Compound, Functional, Log10 of the internal quantum efficiency at 10 A/cm² [%]
10 nm layer of Al9Ga12In15N36:Ba, drift-diffusion with HSE06 capture coefficients and radiative matrix elements, 0.239
Ca in 10 nm of Ga19In17N36, drift-diffusion with HSE06 capture coefficients and radiative matrix elements, 1.88